## melt-quenched amorphous Zr33.33O66.67, B interstitial
HSE06 results
remark: this method failed its lab check; a learned potential made the glass; the carrier often lies away from the defect
standard deviation over sites of the transition level above valence band (+3/+2): 0.12 eV
standard deviation over sites of the transition level above valence band (+2/+1): 0.48 eV